{"formula": "In4As3P", "sg": "P-43m", "case": "P on In's site", "xc": "r²SCAN+rVV10 with HSE06 band edges", "remark": "further charges may be stable", "number of unpaired electrons in the +2 charge state": 0.00, "number of unpaired electrons in the +1 charge state": 1}
{"formula": "CsMnF4 (001) surface", "sg": "P4/n, #85", "case": "terminated by a half layer of Cs over Cs", "xc": "r²SCAN+U", "local magnetic moment of the topmost Mn atoms [μB]": 3.29}
{"formula": "ordered Cd0.75Zn0.25O (010) surface", "sg": "Pmn2_1, #31", "case": "terminated by Cd2O2 over CdZnO, from the bulk band edges", "xc": "HSE06", "electron affinity χ [eV]": 5.08}
{"formula": "(FexTi1−x)2O3 (x = 0.25)", "sg": "R-3c, #167", "case": "random mixed crystal", "xc": "r²SCAN+U", "average nearest-neighbor distance d(Fe–O) [Å]": 2.15, "average nearest-neighbor distance d(Ti–O) [Å]": 2.04}
{"formula": "LaSi2P6 (130) surface", "sg": "Cmc2_1, #36", "case": "terminated by 3 P over LaSiP2, LaSiP, P, 3 P, P, LaP, P, LaSiP, Si2P2, SiP, P, SiP, P, SiP3, SiP3, P, SiP, P, SiP, Si2P2, LaSiP, P, LaP, P, 3 P, P, LaSiP, LaSiP2, 3 P and P", "xc": "r2SCAN", "E_vac − EF [eV]": 4.51}
{"formula": "NbMnP (001) surface", "sg": "Pnma, #62", "case": "terminated by Mn over P", "xc": "r2SCAN", "E_vac − EF [eV]": 4.00}
{"formula": "Mn2O(BO3)", "sg": "P21/c", "case": "(11-1) surface, ending in O over OB", "xc": "r²SCAN+U", "height of occupied surface states above the valence-band maximum (VBM) [eV]": 0.28, "offset of the empty surface band minimum below the bulk CBM [eV]": 0.68, "mean in-plane tensile surface stress [N/m]": 1.3}
{"formula": "cubic Sc2O3", "sg": "Ia-3", "case": "interstitial Ru, in the growth that favours it most", "xc": "r²SCAN with HSE06 band edges", "remark": "further charges may be stable", "defect formation energy at mid-gap [eV]": 3.68}
{"formula": "MgB2C2", "sg": "Cmce", "case": "Sm on Mg's site, site 8f at 0 0.22 0.49", "xc": "r²SCAN with HSE06 band edges", "emission linewidth at room temperature for hole capture by the 0 charge state [eV]": 0.28}
{"formula": "BaSr4Au2O8", "sg": "I4/mmm, #139", "case": "vacancy on the Sr sublattice, optimal growth conditions for forming the defect", "xc": "r²SCAN with HSE06 band edges", "remark": "further charges may be stable", "defect formation energy at mid-gap [eV]": 1.73}
{"formula": "TiVP (100) surface", "sg": "Pnma, #62", "case": "terminated by Ti over Ti and, on the other side, terminated by V over 2 P", "xc": "r2SCAN", "mean specific surface energy [J m⁻²]": 2.84, "mean direction-averaged surface stress (tensile positive) [N/m]": 1.6}
{"formula": "tetragonal rutile tin dioxide", "case": "vacancy on the Sn sublattice paired with a Ta-on-Sn substitution", "xc": "HSE06", "remark": "Ta_Sn–v_Sn can rearrange into a lower defect", "total magnetization for charge state q = -2 [μB]": 1, "total magnetization for charge state q = -3 [μB]": 0}
{"formula": "Na2In", "sg": "C2221", "case": "(001) surface, ending in Na over Na and In", "xc": "r2SCAN", "E_vac − EF [eV]": 2.72}
{"formula": "LiB6C (120) surface", "sg": "Amm2, #38", "case": "terminated by LiB over 2 B, from the bulk band edges", "xc": "r2SCAN", "ionisation energy [eV]": 5.30}
{"formula": "sodium zinc phosphate", "sg": "P2_1/c, #14", "case": "Na self-interstitial", "xc": "r²SCAN with HSE06 band edges", "remark": "further charges may be stable", "number of unpaired electrons in the +1 charge state": 0.00, "number of unpaired electrons in the 0 charge state": 1}
{"formula": "ordered MgSn0.5Si0.5P2", "sg": "I-4, #82", "case": "vacancy on the Sn sublattice", "xc": "HSE06", "remark": "further charges may be stable", "trap level Et − Ev (3−/2−) [eV]": 2.29, "trap depth Ec − Et (3−/2−) [eV]": 0.05, "trap level Et − Ev (4−/3−) [eV]": 2.30, "trap depth Ec − Et (4−/3−) [eV]": 0.05}
{"formula": "B2CS", "sg": "I-42d", "xc": "r²SCAN with HSE06 band edges", "p-type doping limit above the VBM [eV]": -0.32, "EC − EF at the n-type dopability limit [eV]": 0.26}
{"formula": "SrGaAlTe4 (210) surface", "sg": "P4/nbm, #125", "case": "terminated by Te over Te, Te, SrGaAl and Te", "xc": "r²SCAN+rVV10", "calculated energy gap at the surface [eV]": 0.41}
{"formula": "C10H8CdCl2N2 (021) surface", "sg": "Pban, #50", "case": "terminated by a half layer of H over 2 C, from the bulk band edges", "xc": "HSE06", "ionisation energy [eV]": 7.27}
{"formula": "Ba3Lu4O9", "sg": "R3, #146", "case": "Zr-on-Lu substitution, Wyckoff position 3a at (0, 0, 0.3), chemical potentials most favourable to the defect", "xc": "r²SCAN with HSE06 band edges", "remark": "further charges may be stable", "defect formation energy at the valence band maximum (q = +1) [eV]": -3.68}
{"formula": "BaMg2Bi2", "sg": "P-3m1, #164", "case": "La-on-Ba substitution, optimal growth conditions for forming the defect", "xc": "r²SCAN+rVV10 with HSE06 band edges", "defect formation energy at the valence band maximum (q = +1) [eV]": -0.70, "defect formation energy at the valence band maximum (q = 0) [eV]": 0.41}
{"formula": "monoclinic zirconia", "sg": "P2_1/c, #14", "case": "Zr-vacancy-assisted migration of Zr-site Al, q = -5", "xc": "HSE06", "remark": "The guest and the vacancy have formal charges of one sign, so they may repel, and be kept together only by the definition", "Em along [0 0 1] [eV]": 2.05, "peak energy of the highest guest-atom jump [eV]": 1.37}
{"formula": "CuAuIn2S4", "sg": "Fmm2, #42", "case": "vacancy on the S sublattice, Wyckoff 8c, x = 0, y = 0.25, z = 0.1", "xc": "r²SCAN with HSE06 band edges", "remark": "further charges may be stable", "trap level Et − Ev (0/2+) [eV]": 0.65, "trap depth Ec − Et (0/2+) [eV]": 1.10}
{"formula": "sapphire (alumina)", "case": "Ga-on-Al substitution paired with a C-on-Al substitution", "xc": "r2SCAN", "remark": "C_Al–Ga_Al(-1) has rearranged away from the named sites", "Eb (energy cost of separating the pair) for (C_Al–Ga_Al)^{-} from C_Al^{-} + Ga_Al^{0} [eV]": 0.41}